Simulation summary

an isolated pair of neutral Ca and W atoms, lowest electronic state found, classical scattering by the repulsive part of the potential, by centre-of-mass energy; scalar-relativistic CCSD(T) (remark: not checked against measurements; less sure, as one determinant describes the pair poorly); cross section for momentum transfer at an energy of 100 eV 4.22 Å²; cross section for momentum transfer at an energy of 300 eV 2.64 Å²; cross section for momentum transfer at an energy of 1000 eV 1.45 Å²
AlMe3 adsorbed on Ge(100)-(2×1), with one OH and one H on each dimer, and every OH on the same side of the row, molecular adsorption, coverage 0.78 nm⁻²; rev-vdW-DF2//r2SCAN+rVV10 (remark: not checked against measurements; at best metastable, as a reacted form is lower in r2SCAN+rVV10); ΔE_ads relative to ½ Al2(CH3)6(g) -0.92 eV
zinc-blende boron monophosphide (#216), point defect Hf_B, optimal growth conditions for doping, Hf at -2.34 eV and B at -0.43 eV on a chemical-potential scale where the pure elements are 0; r2SCAN with HSE06 band edges (remark: not converged with the cell's size; not checked against measurements); formation energy E_f of the defect with charge +1 for a Fermi level at the top of the valence band 5.67 eV; formation energy E_f of the defect with charge 0 for a Fermi level at the top of the valence band 7.31 eV; defect formation energy with EF halfway between the VBM and CBM 6.65 eV
amorphous SiO2 surface bearing 4.1 OH groups per nm², reaction O-H* + Ru(EtCp)(dmpd) → O-Ru(EtCp)* + Hdmpd (Ru(EtCp)(dmpd) = (2,4-dimethylpentadienyl)(ethylcyclopentadienyl)ruthenium), 1.45 nm² supercell, gas pressure 10 Pa; transition-state theory on HSE06-D3(BJ)//r2SCAN+rVV10 (remark: not checked against measurements; one patch of a glass that a learned potential made; the slab has a lower form); −kB d ln k_des/d(1/T) of the gaseous product at 250 °C 1.54 eV; log10[k_des(product) (s⁻¹)] at 250 °C 4.8
amorphous InGaZnO4, O atom (bonded to 1 In and 2 Ga; 3.58 Å from the defect) at interstitial H (charge +1; as a hydroxyl; nearest metals Zn at 2.2 Å, Ga at 2.3 Å, In at 2.4 Å, In at 2.6 Å and Zn at 2.7 Å); HSE06 on r2SCAN geometries (remark: such values missed their lab check; a learned potential made the glass); ¹⁷O C_Q 3.76 MHz
H2S adsorbed on aminated monoclinic HfO2(001), with 3.8 bridging NH2 and 3.8 bridging OH per nm², coverage 0.95 per nm², intact; r2SCAN+rVV10 (remark: the surface is metastable, as it has a lower form); deformation energy of the surface 0.12 eV; deformation energy of the adsorbate 0.01 eV; interaction energy of the deformed adsorbate and surface -0.66 eV; adsorption energy contribution from nonlocal vdW correlation -0.20 eV; zero-point energy change upon adsorption (ΔZPE) 0.07 eV; highest adsorbate harmonic frequency 2679 cm^-1
(benzene)(1,3-cyclohexadiene)ruthenium adsorbed on hydroxylated anatase TiO2(001), with 4.7 terminal OH per nm², molecular adsorption, coverage 0.78 nm⁻²; rev-vdW-DF2//r2SCAN+rVV10 (remark: not checked against measurements; the real surface's reconstruction is left out); E_slab+ads − E_slab − E_ads,free -0.72 eV
the gas-phase dissociative ionization e⁻ + CoI(CO)3 → Co(CO)3⁺ + I + 2 e⁻; B2GP-PLYP-D3(BJ)//ωB97X-D3(BJ) (remark: not checked against measurements; a ground state's spin is unsure); minimum energy thermochemically required for the reaction at 0 K 9.68 eV